{"formula": "a regular C-O bond near the interface of SiO2 on 4H-SiC(1-100)", "case": "0.4 Å into the amorphous SiO2 from interface 1, total charge 0, reaction: C-O + H2O → C-OH + H-O", "xc": "r²SCAN", "remark": "one path at one site in one model; may include a change elsewhere in the stack; not checked against measurements", "apparent activation energy relative to the separated neutral site and gas-phase H₂O [eV]": 2.21}
{"formula": "O vacancy near the interface of HfO₂ on SiO₂ on Si(110)", "case": "0.5 Å into the amorphous SiO2 from interface 1, the upper (110) face of Si against SiO2, total charge 0, reaction: Si-Si + H2O → Si-OH + H-Si", "xc": "r²SCAN+rVV10", "remark": "one path at one site in one model; more than one step, with one saddle converged; not checked against measurements", "apparent activation energy relative to the separated neutral site and gas-phase H₂O [eV]": 2.61}
{"formula": "regular Al-O bond near the interface of Al₂O₃ on Si(001)", "case": "1.8 Å into the amorphous Al2O3 from interface 1, the upper (001) face of Si against Al2O3, total charge 0, reaction: Al-O + H2O → Al-OH + H-O", "xc": "RPBE", "remark": "one path at one site in one model; an end point may not be fully relaxed; more than one step, with one saddle converged; not checked against measurements", "apparent activation energy relative to the separated neutral site and gas-phase H₂O [eV]": 1.23}